Computed values

- RbAu4In2 in I4/mcm, tetragonal: r²SCAN (remark: metallic, and in good metals electrons carry most of the heat) bulk over shear modulus 3.29, longitudinal sound speed 2.87 km/s, transverse sound speed 1.33 km/s, mean sound speed 1.50 km/s, Debye temperature 156 K, minimum lattice thermal conductivity 0.37 W/(m K)
- K3InP2 in Ibam, orthorhombic: r2SCAN+rVV10 bulk over shear modulus 1.85, longitudinal sound speed 3.70 km/s, transverse sound speed 2.07 km/s, mean sound speed 2.31 km/s, Debye temperature 219 K, minimum lattice thermal conductivity 0.44 W/(m K)
- Mg2Zn2Al3 in C2/m, monoclinic: r²SCAN (remark: metallic, and in good metals electrons carry most of the heat) bulk over shear modulus 2.22, longitudinal sound speed 5.59 km/s, transverse sound speed 2.97 km/s, mean sound speed 3.32 km/s, Debye temperature 379 K, minimum lattice thermal conductivity 0.94 W/(m K)
- Na3BaSr2Sb3 in Amm2, orthorhombic: r2SCAN+rVV10 bulk over shear modulus 1.36, longitudinal sound speed 3.84 km/s, transverse sound speed 2.34 km/s, mean sound speed 2.59 km/s, Debye temperature 241 K, minimum lattice thermal conductivity 0.47 W/(m K)
- ThCr2B6 in Immm: r²SCAN (remark: metallic, and in good metals electrons carry most of the heat) bulk over shear modulus 1.14, longitudinal sound speed 8.38 km/s, transverse sound speed 5.33 km/s, mean sound speed 5.86 km/s, Debye temperature 825 K, minimum lattice thermal conductivity 2.4 W/(m K)
- SrSc2Ni9 in R-3m, rhombohedral: r²SCAN (remark: metallic, and in good metals electrons carry most of the heat) bulk over shear modulus 2.36, longitudinal sound speed 5.60 km/s, transverse sound speed 2.91 km/s, mean sound speed 3.26 km/s, Debye temperature 406 K, minimum lattice thermal conductivity 1.1 W/(m K)
- Ag2ZrSn in P4/mmm, tetragonal: r²SCAN (remark: metallic, and in good metals electrons carry most of the heat) bulk over shear modulus 2.68, longitudinal sound speed 4.15 km/s, transverse sound speed 2.07 km/s, mean sound speed 2.32 km/s, Debye temperature 255 K, minimum lattice thermal conductivity 0.63 W/(m K)
- BiAlO3 in R-3, rhombohedral: r2SCAN+rVV10 bulk over shear modulus 1.38, longitudinal sound speed 3.85 km/s, transverse sound speed 2.33 km/s, mean sound speed 2.58 km/s, Debye temperature 318 K, minimum lattice thermal conductivity 0.81 W/(m K)
- Ir2Ga in C2/m, monoclinic: r²SCAN (remark: metallic, and in good metals electrons carry most of the heat) bulk over shear modulus 2.32, longitudinal sound speed 4.99 km/s, transverse sound speed 2.61 km/s, mean sound speed 2.92 km/s, Debye temperature 359 K, minimum lattice thermal conductivity 0.97 W/(m K)
- tetragonal NaAlH4: r²SCAN bulk over shear modulus 1.41, longitudinal sound speed 5.51 km/s, transverse sound speed 3.33 km/s, mean sound speed 3.68 km/s, Debye temperature 488 K, minimum lattice thermal conductivity 1.3 W/(m K)
- Ti2CoGa2 in I4_1/amd, tetragonal: r²SCAN (remark: metallic, and in good metals electrons carry most of the heat) bulk over shear modulus 1.78, longitudinal sound speed 6.15 km/s, transverse sound speed 3.48 km/s, mean sound speed 3.87 km/s, Debye temperature 467 K, minimum lattice thermal conductivity 1.2 W/(m K)
- Ba2YCoO5 in P2_1/c, monoclinic: r2SCAN+U bulk over shear modulus 2.18, longitudinal sound speed 5.01 km/s, transverse sound speed 2.68 km/s, mean sound speed 2.99 km/s, Debye temperature 349 K, minimum lattice thermal conductivity 0.89 W/(m K)